Computed values

r2SCAN run on monoclinic AuIn (space group P21/m) finished: computed E_gap = 0.00 eV [lab value: AuIn (phase not stated): band gap 0 eV (a metal, no gap)]
PBEsol run on (010)-oriented monoclinic In2Al2PSb3 surface (space group Cm), 10.9 Å film finished: surface energy = 0.55 J m-2
PBEsol run on cubic MgZr3N (space group Pm-3m), neutral Mg on the Zr site (MgZr), 35-atom cell finished: DOS within ~0.4 eV of E_F = 0.553 states/eV per atom
HISS run on (11-20)-oriented rhombohedral Cd3ZnS4 surface (space group R3m), 10.1 Å film finished: electron affinity (EA) = 3.79 eV
LDA run on rhombohedral ZnSe (space group R3m) finished: computed lowest direct bandgap = 1.023 eV [lab value: ZnSe (zincblende, F-43m): band gap 2.7 eV (298 K)]
TASK run on rhombohedral GeAs2Te4 (space group R-3m), In dopant on a Te site (InTe) (3-fold site), 1 in 16 finished: computed occupied-unoccupied gap = 0.000 eV
r2SCAN run on Nb3Ru4Al (space group P4/mmm), (110) surface, 10.8 Å film finished: DOS within ~0.2 eV of E_F = 0.635 states/eV per atom
PBEsol run on Ni (space group Fm-3m), V substituting for Ni, 1 in 27 finished: degree of spin polarisation around E_F = -51.11 %, maximum spin magnetic moment on a single atom = 0.615 Bohr magnetons
PBEsol run on rhombohedral Ni3AuC (space group R-3m) finished: lattice parameter a = 5.361 angstrom, c-axis lattice parameter = 6.564 angstrom, ρ_calc = 11.74 g cm⁻³, average nearest-neighbor distance ⟨d_NN⟩ = 2.052 angstrom, mean interatomic distance between gold and its 12 nearest neighbouring atoms = 2.680 angstrom
HSE06 run on monoclinic Be4SiC3N8 (space group C2) finished: harmonic average of the effective mass of holes over crystal directions = 0.654 mₑ, mixing enthalpy with respect to I-42d BeCN2 and I-42d BeSiN2 = 76.11 meV atom⁻¹
r2SCAN run on Sr2Pt3Sn (space group R-3m) finished: lattice parameter a = 5.801 angstrom, c-axis lattice parameter = 13.22 angstrom
r2SCAN run on tetragonal Zr2Ti4CrN7 (space group I4/mmm), Mn dopant on a Ti site (MnTi) (site 1 of 2), 25% Mn (remark: not the ground state) finished: DOS within ~0.4 eV of E_F = 0.347 states/eV per atom, degree of spin polarisation around E_F = 3.04 %, total magnetization of the cell = 6.94 Bohr magnetons, maximum spin magnetic moment on a single atom = 3.862 Bohr magnetons
HSE06 run on HfAu2Zn, (110) thin film, about 9 Å thick, with Mn for the outermost Hf finished: computed E_gap = 0.00 eV
HSE06 run on triclinic MgCu3Zn9 (space group P-1), neutral Zn-site vacancy (VZn) (12-fold site), 26-atom cell, from the pure elements (remark: doubtful: it includes the strain energy of another functional's geometry) finished: E_f = 0.46 eV
MACE-MPA-0 (machine-learned potential) run on Ca2MgRh4As3 (space group P-4m2), P substituting for As (4-fold site), 1 in 12 finished: substitution energy = -0.27 eV
r2SCAN+rVV10 run on CdSn7O8 (space group Pmm2), sheet, 2 layers (remark: doubtful) finished: E_vac − E_VBM = 4.85 eV
vdW-DF3-opt2 run on Y4Ru2Ag (space group R-3m), (0001) surface, 7.7 Å film finished: vacuum work function = 2.91 eV
HISS run on (101)-oriented tetragonal ZrW4Mo5 surface (space group P4/mmm), 12.4 Å film (remark: doubtful: it includes the strain energy of another functional's geometry) finished: surface energy = 3.77 J m-2
PET-OMat-S (machine-learned potential) run on tetragonal CuCo3Al2 (space group P4/mmm) finished: K_0 = 172 GPa
PET-MAD-S 1.6 (machine-learned potential) run on tetragonal Mg3BN3 (space group P4/mmm) finished: elastic stiffness c44 = 18.00 GPa, Voigt-Reuss-Hill Poisson ratio ν_VRH = 0.315, longitudinal sound velocity v_l (polycrystalline) = 8.148 km/s, v_t (polycrystal) = 4.236 km/s, Debye temperature derived from elastic moduli = 640.5 K
vdW-DF-cx run on orthorhombic TiAuAlGa (space group Pmmm) finished: DOS within ~0.4 eV of E_F = 0.495 states/eV per atom
r2SCAN run on rhombohedral KRb3CdP2 (space group R3m) (remark: doubtful) finished: harmonic average of the effective mass of holes over crystal directions = 2.704 mₑ
mBJ run on cubic Bi12SnO20 (space group I23), P dopant on an O site (PO) (3-fold site), 1 in 20 finished: total magnetization of the cell = 1 Bohr magnetons, maximum spin magnetic moment on a single atom = 0.402 Bohr magnetons
HSE06 run on (100)-oriented tetragonal WPtNi2 surface (space group I-4m2), 5.5 Å film finished: vacuum work function = 5.04 eV
r2SCAN run on B-Nb2O5 (space group C2/c), Al substituting for Nb, 1 in 8 (remark: doubtful) finished: computed widest band gap in the vicinity of the Fermi level = 1.440 eV [lab value: Nb2O5 (phase not stated): band gap 3.4 eV (n-type)]
mBEEF run on scheelite-type HfGeO4, Pb dopant on a Ge site (PbGe), 1 in 4 (remark: doubtful: it includes the strain energy of another functional's geometry) finished: substitution energy = 3.76 eV
r2SCAN run on cubic Cs2KCrBr6 (space group Fm-3m), neutral Br-site vacancy (VBr), 30-atom cell finished: total magnetization of the cell = 10 Bohr magnetons, maximum spin magnetic moment on a single atom = 3.632 Bohr magnetons
r2SCAN run on Cr3Pd (space group Pm-3n) finished: Voigt-Reuss-Hill Poisson ratio ν_VRH = 0.396, longitudinal sound velocity v_l (polycrystalline) = 6.134 km/s, v_t (polycrystal) = 2.543 km/s, Debye temperature derived from elastic moduli = 371.0 K
r2SCAN+SOC run on AuCu2 (space group I4/mmm), (110) surface, 4.3 Å film (remark: doubtful: it includes the strain energy of another functional's geometry) finished: surface energy = 1.24 J m-2
LDA run on monoclinic Zn6SeTe5 (space group Pm) finished: computed widest band gap in the vicinity of the Fermi level = 0.804 eV, computed occupied-unoccupied gap = 0.804 eV
BLYP run on Mg2MoWSe8 (space group P2) finished: DOS within ~0.4 eV of E_F = 0.371 states/eV per atom
TASK run on (100)-oriented orthorhombic InGa2AsSb2 surface (space group Imm2), 8.6 Å film finished: electron affinity (EA) = 3.38 eV